DFT results

Ta3B4 (Immm), Se substituting for B (9-fold site), 1 in 20 by HSE06 => density of states within about 0.4 eV of the Fermi energy 0.262 states/eV per atom
SnZnY (P6₃/mmc), La at the Y position (next to 6 Zn), 1 in 12 by r2SCAN+D3(BJ)-ATM+SOC => density of states within about 0.4 eV of the Fermi energy 0.176 states/eV per atom
AlInSc₂N₄ (Cmmm), Zn at the Al position, 1 in 6 by HSE06 => substitutional energy 4.10 eV
CsK2At3 (P-3m1), (10-10) surface, 4.5 Å film by r2SCAN+rVV10 => E_vac − E_CBM 2.03 eV
orthorhombic magnesium tin nitride by r2SCAN => harmonic mean of the directional hole effective masses 0.470 mₑ
Al₄Ni₅Zr (110) surface (P4/mmm), 8.2 Å film by HSE06 => work function φ 4.39 eV
Mn2Fe2PdNi5 (Pmmm) by r2SCAN (remark: doubtful: the cell and its end members may not have kept one structure) => E_mix (ref. Fe₄PdNi₅ and Mn₄PdNi₅, both Pmmm) 37.22 meV per atom
CuRhMg₂Ba₄ (P6̄m2) by MS-PBEl => density of states within about 0.4 eV of the Fermi energy 0.849 states/eV per atom
Al₂AuAgSc₂ (P3) by PBEsol (remark: doubtful) => E_mix (ref. ScAuAl and ScAgAl, both P6̄2c) -0.709 meV per atom
PbSr₂Ba₂GeS₈ (Pm) by r2SCAN => E_f -1.57 eV per atom
SrN (C2/m), (001) surface, 13.3 Å film by PBEsol => γ_surf 0.56 J/m²
Ni₅Ge (Cmme) by HSE06 => calculated band gap 0.00 eV
ZrY₂CaAs₄ (P2/m), Na at the Ca position, 1 in 4 by HSE06 => substitutional energy 2.64 eV
Ga₂PtIrBa (100) surface (P4/nmm), 8.7 Å film by r2SCAN-L (remark: doubtful: it includes the strain energy of another functional's geometry) => γ_surf 0.94 J/m²
L10 PtCo, Mn at the Co position, 12.5% Mn by mBEEF => density of states within about 0.4 eV of the Fermi energy 0.742 states/eV per atom, near-EF spin polarization -51.58 %, net spin magnetisation per cell 21.01 Bohr magnetons, highest spin moment of any atom 3.887 Bohr magnetons
Co₆FeGe (P6̄m2), neutral H interstitial, 24-atom cell by TASK => density of states within about 0.4 eV of the Fermi energy 0.853 states/eV per atom, near-EF spin polarization -73.16 %, net spin magnetisation per cell 39.4 Bohr magnetons, highest spin moment of any atom 2.984 Bohr magnetons